1. KRhF5 in Imma, No. 74: DFT-r2SCAN 3p orbital population per K atom (occupied states) 6.0, centroid of the occupied K 3p PDOS (E_VBM = 0) -10.75 eV, 4d orbital population per Rh atom (occupied states) 6.6, centroid of the occupied Rh 4d PDOS (E_VBM = 0) -3.19 eV, 2p orbital population per F atom (occupied states) 5.5, centroid of the occupied F 2p PDOS (E_VBM = 0) -3.53 eV
2. Ni7Sn2SiP2 in I4/mmm, No. 139: DFT-r2SCAN 3p orbital population per Si atom (occupied states) 3.1, occupied Si 3p band centre relative to E_F -5.06 eV, 3p orbital population per P atom (occupied states) 3.7, occupied P 3p band centre relative to E_F -4.26 eV
3. SrAgIn6 in P4/mmm, No. 123: DFT-r2SCAN 4d orbital population per Ag atom (occupied states) 9.7, occupied Ag 4d band centre relative to E_F -5.51 eV, 5s orbital population per In atom (occupied states) 1.1, occupied In 5s band centre relative to E_F -5.83 eV, 5p orbital population per In atom (occupied states) 2.2, occupied In 5p band centre relative to E_F -3.11 eV
4. Y7Ag3 in P6_3mc, No. 186: DFT-r2SCAN 4d orbital population per Y atom (occupied states) 2.0, occupied Y 4d band centre relative to E_F -1.18 eV, 4d orbital population per Ag atom (occupied states) 9.7, occupied Ag 4d band centre relative to E_F -5.46 eV
5. CsAcSiSe4 in P2_1/m, No. 11: r2SCAN+rVV10 4p orbital population per Se atom (occupied states) 4.6, centroid of the occupied Se 4p PDOS (E_VBM = 0) -1.71 eV
6. Hf4CuGe in I422, No. 97: DFT-r2SCAN 4p orbital population per Ge atom (occupied states) 3.2, occupied Ge 4p band centre relative to E_F -3.19 eV
7. C2H14Mn2N2O10P2 in P1, No. 1: r2SCAN+U+rVV10 2p orbital population per C atom (occupied states) 2.8, centroid of the occupied C 2p PDOS (E_VBM = 0) -6.54 eV, 3p orbital population per P atom (occupied states) 1.1, centroid of the occupied P 3p PDOS (E_VBM = 0) -6.03 eV, 2p orbital population per O atom (occupied states) 5.1, centroid of the occupied O 2p PDOS (E_VBM = 0) -4.14 eV
8. HfMoCu in P4/nmm, No. 129: DFT-r2SCAN 5d orbital population per Hf atom (occupied states) 3.1, occupied Hf 5d band centre relative to E_F -2.45 eV, 4d orbital population per Mo atom (occupied states) 5.3, occupied Mo 4d band centre relative to E_F -2.27 eV, 3d orbital population per Cu atom (occupied states) 9.7, occupied Cu 3d band centre relative to E_F -3.59 eV
9. Pd8As2Te in C2/m: DFT-r2SCAN 4d orbital population per Pd atom (occupied states) 9.3, occupied Pd 4d band centre relative to E_F -3.05 eV, 4s orbital population per As atom (occupied states) 1.6, occupied As 4s band centre relative to E_F -12.36 eV, 4p orbital population per As atom (occupied states) 3.4, occupied As 4p band centre relative to E_F -5.15 eV
10. LiGe in I4_1/a, No. 88: DFT-r2SCAN 4s orbital population per Ge atom (occupied states) 1.5, occupied Ge 4s band centre relative to E_F -8.86 eV, 4p orbital population per Ge atom (occupied states) 3.1, occupied Ge 4p band centre relative to E_F -3.32 eV
11. Sc2MgSn2 in P4/mbm, No. 127: DFT-r2SCAN 3d orbital population per Sc atom (occupied states) 2.0, occupied Sc 3d band centre relative to E_F -1.60 eV, 5s orbital population per Sn atom (occupied states) 1.5, occupied Sn 5s band centre relative to E_F -7.98 eV, 5p orbital population per Sn atom (occupied states) 3.4, occupied Sn 5p band centre relative to E_F -2.82 eV
12. KIrV2O8 in C2/m, No. 12: DFT-r2SCAN 3p orbital population per K atom (occupied states) 6.0, occupied K 3p band centre relative to E_F -11.98 eV, 5d orbital population per Ir atom (occupied states) 6.2, occupied Ir 5d band centre relative to E_F -4.72 eV, 3d orbital population per V atom (occupied states) 3.0, occupied V 3d band centre relative to E_F -4.03 eV
13. ThMgPd2Ge2 in P-3m1, No. 164: DFT-r2SCAN 4s orbital population per Ge atom (occupied states) 1.4, occupied Ge 4s band centre relative to E_F -8.88 eV, 4p orbital population per Ge atom (occupied states) 3.2, occupied Ge 4p band centre relative to E_F -2.92 eV
14. HfTi2Fe4As4 in Pm, No. 6: DFT-r2SCAN 4s orbital population per As atom (occupied states) 1.6, occupied As 4s band centre relative to E_F -12.28 eV, 4p orbital population per As atom (occupied states) 3.9, occupied As 4p band centre relative to E_F -4.41 eV
15. Cu3AuSn in P2_13, No. 198: DFT-r2SCAN 3d orbital population per Cu atom (occupied states) 9.8, occupied Cu 3d band centre relative to E_F -3.05 eV, 5d orbital population per Au atom (occupied states) 9.7, occupied Au 5d band centre relative to E_F -5.22 eV, 5s orbital population per Sn atom (occupied states) 1.6, occupied Sn 5s band centre relative to E_F -7.92 eV
16. K5CuO2S in P4/mmm, No. 123: r2SCAN+rVV10 3p orbital population per K atom (occupied states) 5.9, centroid of the occupied K 3p PDOS (E_VBM = 0) -14.11 eV, 3d orbital population per Cu atom (occupied states) 9.5, centroid of the occupied Cu 3d PDOS (E_VBM = 0) -1.81 eV, 2p orbital population per O atom (occupied states) 5.3, centroid of the occupied O 2p PDOS (E_VBM = 0) -2.28 eV